Computed values

Compound, Symmetry, Case, Theory, Remark, Result, observed
monoclinic zirconium oxide, "P2_1/c, monoclinic", strained +4.5% in shear between [010] and [100], G0W0+BSE, -, binding energy of the lowest zero-momentum exciton 0.481 eV; lowest dipole-allowed exciton energy 4.876 eV; refractive index at 589 nm including excitonic effects 2.292, "unstrained ZrO2 (baddeleyite, P21/c): refractive index 2.2 (at 589 nm)"
HfMgO6Sc2, "R-3, rhombohedral", -, SevenNet-l3i5 (machine-learned potential), without LO-TO splitting, highest optical phonon frequency at Γ 628 cm⁻¹, -
wurtzite GaP, P63mc, -, PBEsol, -, hole effective mass (harmonic mean over directions) 0.257 mₑ, GaP (F-43m): hole mass 0.5 m_e (mean value)
AuBi2Zr6, "P-62m, hexagonal", -, rev-vdW-DF2, doubtful: it includes the strain energy of another functional's geometry, E_form -0.4 eV per atom, -